Simulation summary

Cs2Ge2Cl3I3 (P-4m2, #115) by DFT (PBE) -> volumetric mass density 3.958 g cm⁻³, average distance from each atom to its closest neighbor 3.034 Å, unit-cell parameter a 5.755 Å, length of lattice vector c 11.38 Å, average distance from the Ge site to its 6 nearest neighbors 2.868 Å
cobalt(II) aluminate spinel, under biaxial strain of +2.4% in the (001) plane by DFT (PBEsol) -> volumetric mass density 4.359 g cm⁻³, average distance from each atom to its closest neighbor 1.909 Å, minimum distance from O to its nearest neighbors 1.900 Å, d_max from O to its first coordination shell 1.962 Å, relative change in the (001) interplanar spacing -2.690 % [observed: unstrained CoAl2O4 (cubic, Fd-3m): density 4.37 g/cm³]
Be4CuAl (F-43m, #216), under biaxial strain of -1.5% in the (110) plane by DFT (PBE) -> volumetric mass density 3.734 g cm⁻³, average distance from each atom to its closest neighbor 2.261 Å, minimum distance from Cu to its nearest neighbors 2.500 Å, d_max from Cu to its first coordination shell 2.653 Å, relative change in the (110) interplanar spacing 0.582 %
face-centered cubic gold by DFT (PBE) -> volumetric mass density 18.22 g cm⁻³, average distance from each atom to its closest neighbor 2.939 Å, unit-cell parameter a 4.157 Å, average distance from the Au site to its 12 nearest neighbors 2.939 Å [observed: density 19.3 g/cm³ (fc cubic, 293 K), a = 4.079 Å (298 K)]
ZnSe (zinc monoselenide) (R3m, #160) by DFT (PBEsol) -> volumetric mass density 5.361 g cm⁻³, average distance from each atom to its closest neighbor 2.439 Å, unit-cell parameter a 3.981 Å, length of lattice vector c 48.87 Å, average distance from the Se site to its 4 nearest neighbors 2.440 Å [observed: ZnSe (stilleite, cubic, F-43m): density 5.263 g/cm³ (298 K, X-ray cell volume)]
Sr2TiSnO6 (P4/mmm, #123) by DFT (PBEsol) -> volumetric mass density 5.752 g cm⁻³, average distance from each atom to its closest neighbor 2.123 Å, unit-cell parameter a 3.989 Å, length of lattice vector c 7.943 Å, average distance from the Ti site to its 6 nearest neighbors 1.968 Å
indium monoantimonide-I, under biaxial strain of +1.5% in the (001) plane by DFT (r2SCAN) -> volumetric mass density 5.495 g cm⁻³, average distance from each atom to its closest neighbor 2.853 Å, minimum distance from Sb to its nearest neighbors 2.853 Å, d_max from Sb to its first coordination shell 2.853 Å, relative change in the (001) interplanar spacing -1.614 % [observed: unstrained InSb (F-43m): density 5.76 g/cm³ (solid at its melting point)]
InYN2 (R3m, #160) by DFT (PBEsol) -> volumetric mass density 5.767 g cm⁻³, average distance from each atom to its closest neighbor 2.186 Å, unit-cell parameter a 3.626 Å, length of lattice vector c 17.59 Å, average distance from the Y site to its 4 nearest neighbors 2.228 Å